With scalar-relativistic CCSD(T), we obtain for an isolated Si⁰–Sb⁰ atom pair (lowest electronic state found, classical scattering by the repulsive part of the potential, by centre-of-mass energy) (remark: not checked against measurements) a transport cross-section σtr at E = 100 eV of 4.02 Å², a transport cross-section σtr at E = 300 eV of 2.40 Å² and a transport cross-section σtr at E = 1000 eV of 1.25 Å². With scalar-relativistic LDA, we obtain for an isolated Cl⁰–Rh⁰ atom pair (lowest electronic state found, classical scattering by the repulsive part of the potential, by centre-of-mass energy) (remark: not checked against measurements) a transport cross-section σtr at E = 100 eV of 3.64 Å², a transport cross-section σtr at E = 300 eV of 2.33 Å², a transport cross-section σtr at E = 1000 eV of 1.24 Å² and a transport cross-section σtr at E = 3000 eV of 0.607 Å². With scalar-relativistic ωB97M-V, we obtain for an isolated O⁰–Ar⁰ atom pair (lowest electronic state found, classical scattering by the repulsive part of the potential, by centre-of-mass energy) (remark: not checked against measurements) a transport cross-section σtr at E = 100 eV of 2.04 Å², a transport cross-section σtr at E = 300 eV of 1.21 Å², a transport cross-section σtr at E = 1000 eV of 0.529 Å² and a transport cross-section σtr at E = 3000 eV of 0.209 Å². Calculations on an isolated pair of neutral Si and I atoms (lowest electronic state found, classical scattering by the repulsive part of the potential, by centre-of-mass energy) with scalar-relativistic ωB97M-V (remark: not checked against measurements) yield a transport cross-section σtr at E = 100 eV of 4.39 Å², a transport cross-section σtr at E = 300 eV of 2.52 Å², a transport cross-section σtr at E = 1000 eV of 1.28 Å² and a transport cross-section σtr at E = 3000 eV of 0.603 Å². Calculations on an isolated P⁰–Pb⁰ atom pair (lowest electronic state found, classical scattering by the repulsive part of the potential, by centre-of-mass energy) with scalar-relativistic CCSD(T) (remark: not checked against measurements) yield a transport cross-section σtr at E = 100 eV of 4.37 Å², a transport cross-section σtr at E = 300 eV of 2.69 Å² and a transport cross-section σtr at E = 1000 eV of 1.45 Å². With scalar-relativistic Hartree-Fock, we obtain for an isolated In⁰–I⁰ atom pair (lowest electronic state found, classical scattering by the repulsive part of the potential, by centre-of-mass energy) (remark: not checked against measurements) a transport cross-section σtr at E = 100 eV of 5.75 Å², a transport cross-section σtr at E = 300 eV of 3.71 Å², a transport cross-section σtr at E = 1000 eV of 2.11 Å² and a transport cross-section σtr at E = 3000 eV of 1.13 Å². Calculations on an isolated B⁰–Y⁰ atom pair (lowest electronic state found, classical scattering by the repulsive part of the potential, by centre-of-mass energy) with scalar-relativistic CCSD(T) (remark: not checked against measurements) yield a transport cross-section σtr at E = 100 eV of 2.43 Å², a transport cross-section σtr at E = 300 eV of 1.35 Å², a transport cross-section σtr at E = 1000 eV of 0.597 Å² and a transport cross-section σtr at E = 3000 eV of 0.247 Å². With scalar-relativistic LDA, we obtain for an isolated pair of neutral Al and Tc atoms (lowest electronic state found, classical scattering by the repulsive part of the potential, by centre-of-mass energy) (remark: not checked against measurements) a transport cross-section σtr at E = 100 eV of 3.59 Å², a transport cross-section σtr at E = 300 eV of 2.16 Å², a transport cross-section σtr at E = 1000 eV of 1.06 Å² and a transport cross-section σtr at E = 3000 eV of 0.505 Å². With scalar-relativistic r²SCAN, we obtain for an isolated Sr⁰–Lu⁰ atom pair (lowest electronic state found, classical scattering by the repulsive part of the potential, by centre-of-mass energy) (remark: not checked against measurements) a transport cross-section σtr at E = 100 eV of 5.08 Å², a transport cross-section σtr at E = 300 eV of 3.20 Å², a transport cross-section σtr at E = 1000 eV of 1.80 Å² and a transport cross-section σtr at E = 3000 eV of 1.00 Å². With scalar-relativistic ωB97M-V, we obtain for an isolated Mg⁰–Sb⁰ atom pair (lowest electronic state found, classical scattering by the repulsive part of the potential, by centre-of-mass energy) (remark: not checked against measurements) a transport cross-section σtr at E = 100 eV of 3.81 Å², a transport cross-section σtr at E = 300 eV of 2.28 Å² and a transport cross-section σtr at E = 1000 eV of 1.14 Å². With scalar-relativistic PBE0, we obtain for an isolated pair of neutral Ge and Lu atoms (lowest electronic state found, classical scattering by the repulsive part of the potential, by centre-of-mass energy) (remark: not checked against measurements) a transport cross-section σtr at E = 100 eV of 4.54 Å², a transport cross-section σtr at E = 300 eV of 2.90 Å², a transport cross-section σtr at E = 1000 eV of 1.64 Å² and a transport cross-section σtr at E = 3000 eV of 0.921 Å². Calculations on an isolated Pd⁰–Ag⁰ atom pair (lowest electronic state found, classical scattering by the repulsive part of the potential, by centre-of-mass energy) with scalar-relativistic LDA (remark: not checked against measurements) yield a transport cross-section σtr at E = 100 eV of 5.04 Å², a transport cross-section σtr at E = 300 eV of 3.26 Å², a transport cross-section σtr at E = 1000 eV of 1.85 Å² and a transport cross-section σtr at E = 3000 eV of 1.02 Å². Calculations on an isolated F⁰–In⁰ atom pair (lowest electronic state found, classical scattering by the repulsive part of the potential, by centre-of-mass energy) with scalar-relativistic r²SCAN (remark: not checked against measurements) yield a transport cross-section σtr at E = 100 eV of 3.19 Å², a transport cross-section σtr at E = 300 eV of 1.88 Å², a transport cross-section σtr at E = 1000 eV of 0.933 Å² and a transport cross-section σtr at E = 3000 eV of 0.432 Å². Calculations on an isolated pair of neutral F and La atoms (lowest electronic state found, classical scattering by the repulsive part of the potential, by centre-of-mass energy) with scalar-relativistic LDA (remark: not checked against measurements) yield a transport cross-section σtr at E = 100 eV of 3.06 Å², a transport cross-section σtr at E = 300 eV of 1.96 Å² and a transport cross-section σtr at E = 1000 eV of 0.987 Å². Calculations on an isolated Ni⁰–Tl⁰ atom pair (lowest electronic state found, classical scattering by the repulsive part of the potential, by centre-of-mass energy) with scalar-relativistic LDA (remark: not checked against measurements) yield a transport cross-section σtr at E = 100 eV of 4.62 Å², a transport cross-section σtr at E = 300 eV of 2.97 Å², a transport cross-section σtr at E = 1000 eV of 1.67 Å² and a transport cross-section σtr at E = 3000 eV of 0.933 Å². With scalar-relativistic ωB97M-V, we obtain for an isolated Rb⁰–Ru⁰ atom pair (lowest electronic state found, classical scattering by the repulsive part of the potential, by centre-of-mass energy) (remark: not checked against measurements) a transport cross-section σtr at E = 100 eV of 4.68 Å², a transport cross-section σtr at E = 300 eV of 3.02 Å², a transport cross-section σtr at E = 1000 eV of 1.68 Å² and a transport cross-section σtr at E = 3000 eV of 0.873 Å². With scalar-relativistic ωB97M-V, we obtain for an isolated Zn⁰–Sn⁰ atom pair (lowest electronic state found, classical scattering by the repulsive part of the potential, by centre-of-mass energy) (remark: not checked against measurements) a transport cross-section σtr at E = 100 eV of 4.45 Å², a transport cross-section σtr at E = 300 eV of 2.86 Å², a transport cross-section σtr at E = 1000 eV of 1.56 Å² and a transport cross-section σtr at E = 3000 eV of 0.823 Å². With scalar-relativistic ωB97M-V, we obtain for an isolated Si⁰–Co⁰ atom pair (lowest electronic state found, classical scattering by the repulsive part of the potential, by centre-of-mass energy) (remark: not checked against measurements) a transport cross-section σtr at E = 100 eV of 2.83 Å², a transport cross-section σtr at E = 300 eV of 1.73 Å², a transport cross-section σtr at E = 1000 eV of 0.850 Å² and a transport cross-section σtr at E = 3000 eV of 0.391 Å². With scalar-relativistic LDA, we obtain for an isolated pair of neutral C and Ag atoms (lowest electronic state found, classical scattering by the repulsive part of the potential, by centre-of-mass energy) (remark: not checked against measurements) a transport cross-section σtr at E = 100 eV of 2.42 Å², a transport cross-section σtr at E = 300 eV of 1.46 Å², a transport cross-section σtr at E = 1000 eV of 0.717 Å² and a transport cross-section σtr at E = 3000 eV of 0.314 Å². Calculations on an isolated pair of neutral Ar and Tc atoms (lowest electronic state found, classical scattering by the repulsive part of the potential, by centre-of-mass energy) with scalar-relativistic r²SCAN (remark: not checked against measurements) yield a transport cross-section σtr at E = 100 eV of 3.96 Å², a transport cross-section σtr at E = 300 eV of 2.42 Å², a transport cross-section σtr at E = 1000 eV of 1.26 Å² and a transport cross-section σtr at E = 3000 eV of 0.613 Å². With scalar-relativistic LDA, we obtain for an isolated pair of neutral I and Ir atoms (lowest electronic state found, classical scattering by the repulsive part of the potential, by centre-of-mass energy) (remark: not checked against measurements) a transport cross-section σtr at E = 100 eV of 5.63 Å², a transport cross-section σtr at E = 300 eV of 3.78 Å², a transport cross-section σtr at E = 1000 eV of 2.20 Å² and a transport cross-section σtr at E = 3000 eV of 1.24 Å². With scalar-relativistic r²SCAN, we obtain for an isolated V⁰–I⁰ atom pair (lowest electronic state found, classical scattering by the repulsive part of the potential, by centre-of-mass energy) (remark: not checked against measurements) a transport cross-section σtr at E = 100 eV of 4.75 Å², a transport cross-section σtr at E = 300 eV of 2.91 Å², a transport cross-section σtr at E = 1000 eV of 1.49 Å² and a transport cross-section σtr at E = 3000 eV of 0.768 Å². With scalar-relativistic MP2, we obtain for an isolated Na⁰–Ga⁰ atom pair (lowest electronic state found, classical scattering by the repulsive part of the potential, by centre-of-mass energy) (remark: not checked against measurements) a transport cross-section σtr at E = 100 eV of 2.82 Å², a transport cross-section σtr at E = 300 eV of 1.68 Å², a transport cross-section σtr at E = 1000 eV of 0.797 Å² and a transport cross-section σtr at E = 3000 eV of 0.363 Å². With scalar-relativistic CCSD(T), we obtain for an isolated pair of neutral Mg and P atoms (lowest electronic state found, classical scattering by the repulsive part of the potential, by centre-of-mass energy) (remark: not checked against measurements; less sure, as one determinant describes the pair poorly) a transport cross-section σtr at E = 100 eV of 2.61 Å², a transport cross-section σtr at E = 300 eV of 1.40 Å², a transport cross-section σtr at E = 1000 eV of 0.637 Å² and a transport cross-section σtr at E = 3000 eV of 0.251 Å².